Compound & System & Theory & Remark & per-N average adsorption energy relative to gaseous NH$_3$ minus 3/2 gaseous H$_2$, negative if exothermic [eV] \\
\hline
atomic N adsorbed as a layer on the Si- and Ti-terminated (0001) face of Ti$_5$Si$_3$ & 10.4 N/nm² & r²SCAN+rVV10 on rescaled rev-vdW-DF2 geometries & the same calculation in rev-vdW-DF2 missed its lab check on pure metals; the slab may have a lower magnetic state; metastable, as a structure with one of the layer's atoms under the surface lies lower & -0.27 \\
layer of atomic N on the Si/Ti-terminated C54-TiSi2(131) surface & axes a < b < c, 5.4 N atoms/nm² & BEEF-vdW on rescaled rev-vdW-DF2 geometries & the same calculation in rev-vdW-DF2 missed its lab check on pure metals & -0.31 \\